{"compound": "Mn₂FeGa₂Al", "space_group": "Cmmm", "method": "r2SCAN", "shear modulus [GPa]": 71, "Young's modulus [GPa]": 176}
{"compound": "ScMg₅", "space_group": "Cmmm", "system": "H interstitial (Hᵢ)", "method": "r2SCAN", "remark": "in a cell of 12 atoms", "binding energy of one added H atom [eV]": 0.65, "volume that one added H atom takes up [Å³]": 2.8}
{"compound": "ZnInAlTiN₄", "space_group": "Pc", "system": "Ti-site Ni (Ni(Ti))", "method": "r2SCAN, against HSE06's band edges", "defect's donor level, below the conduction-band bottom [eV]": 2.68, "defect's acceptor level, above the valence-band top [eV]": 1.43, "depth of Ni's deepest level [eV]": 1.43}
{"compound": "(111̄) Sr₁₀As₂Se₇ surface", "space_group": "P2₁/c", "method": "r2SCAN", "remark": "may be polar", "surface energy [J/m²]": 0.6}